low-density a-InGaZnO₄ (4.75 g/cm³) with interstitial H, charge: -1, H–Ga bond: 1.53 Å, nearest O to H: 2.86 Å
functional: DFT (r2SCAN)
remark: a learned potential made the glass; this method's wavenumbers just missed their lab check
highest harmonic wavenumber of H: 2032 1/cm
Bader net charge on hydrogen: -0.34 e